free-standing (010) slab of polar orthorhombic (Pca21) ZrO<sub>2</sub> with 6 cation layers, polarization along c, H<sub>2</sub>O adsorbed on both sides, 4 per side per 27 Å² surface cell by r2SCAN+rVV10 (remark: not checked against measurements; some molecules are loosely bound and turn easily; sensitive to the arrangement of H) -> mean bond length of O bound to 4 cations (at the face with the lower vacuum level) 2.20 Å, mean Bader charge of O bound to 4 cations (at the face with the lower vacuum level) -1.33 e, mean bond length of OH bound to 2 cations (at the face with the lower vacuum level) 2.23 Å, mean Bader charge of OH bound to 2 cations (at the face with the lower vacuum level) -0.69 e, mean Bader charge of H2O bound to no cations (at the face with the lower vacuum level) 0.00 e